Calculated properties

At the r²SCAN level, Tl2SiSe3 (space group P-1) shows a band gap E_g neglecting spin-orbit coupling (r2SCAN) of 1.76 eV. Experiment gives Tl2SiSe3 (phase not stated) a band gap of 2.1 eV.